| crystal | symmetry | system | method | remark | calculated band gap [eV] | observed |
|---|---|---|---|---|---|---|
| NiTa2Se6 | C2/m | at 2 GPa | HSE06 | - | 0.0 | - |
| ordered Ca₀.₂Sr₀.₈O | C2/m | - | r²SCAN | - | 3.8 | - |
| Ag₂PdSe₂ | Immm | - | r²SCAN | - | 0.0 | - |
| SiO₂ | I4₁/amd | +1% uniaxial strain along [100] | DD-RSH-CAM | - | 11.8 | unstrained SiO2 (phase not stated): band gap 9.0 eV (indirect) |
| RbYbSe₂ | R3̄m | +1% biaxial strain in the (0001) plane | HSE06 | doubtful: two programs disagree under PBEsol; 4f levels left out | 2.9 | - |
| Mg₅Pd₄Co | P4/mmm | - | HSE06 | - | 0.0 | - |
| Ag₂MnSiSe₄ | I4̄ | - | HSE06 | - | 2.2 | - |
| Hf₂TiV₂Se₁₀ | P3̄m1 | - | HISS | - | 0.0 | - |